{"formula": "Os4IrCoSi2", "sg": "P-4m2", "xc": "PET-OMat-S (machine-learned potential)", "wavenumber of the lowest-lying optical phonon at the Brillouin zone centre (negative if imaginary) [cm-1]": 77.99}
{"formula": "BaSeBr", "sg": "Immm", "xc": "PBEsol", "calculated E_g^dir [eV]": 1.693}
{"formula": "K2MgC2O6", "sg": "R-3m", "xc": "LDA", "calculated E_gap [eV]": 3.96}
{"formula": "NiCuIn2", "sg": "P-6m2", "xc": "HISS", "remark": "doubtful", "average Fermi velocity [10⁵ m/s]": 8.428}
{"formula": "ScBi3Ru2O9", "sg": "C2/m", "case": "at 10 GPa", "xc": "HSE06", "calculated E_gap [eV]": 0.00}
{"formula": "NaLiGeTeO6", "sg": "R3", "case": "-2% isotropic strain within the (0001) plane", "xc": "G0W0+BSE", "E_b^exc of the direct-exciton ground state [eV]": 1.219, "spectral position of the lowest-energy bright exciton [eV]": 5.599, "index of refraction at 589 nm (excitons included)": 1.778}
{"formula": "1T-PdSe2", "case": "[0001] axis strained uniaxially by -1.2%", "xc": "r2SCAN", "mean transverse normal strain [%]": 0.209}
{"formula": "GeH2Br2", "sg": "C2/c", "xc": "r2SCAN+D3(BJ)", "calculated E_g^dir [eV]": 4.671}
{"formula": "CdMgSe2", "sg": "P3m1", "xc": "r2SCAN", "electron band mass [mₑ]": 0.16}
{"formula": "MoNbCo2Si4", "sg": "P-4m2", "xc": "WC", "density of states within about 0.2 eV of the Fermi energy [states/eV per atom]": 0.873}
{"formula": "Ta2Re7", "sg": "P-3m1", "xc": "MACE-MPA-0 (machine-learned potential)", "bulk modulus B [GPa]": 348}
{"formula": "orthorhombic CsPbBr3", "case": "uniaxial ε_[001] = +2%, ε_⊥ = 0", "xc": "PBEsol", "strain energy per atom [meV/atom]": 0.967, "applied uniaxial stress (σ > 0 for tension) [GPa]": 0.424}